Formula; Functional; Remark; E_rel at the neck of the widest channel, free-atom reference [eV]
one H atom on free-standing graphene with a divacancy rebuilt as three pentagons and three heptagons; r²SCAN+rVV10; "not checked against measurements; roughly relaxed, and needn't be a minimum or a saddle"; 1.04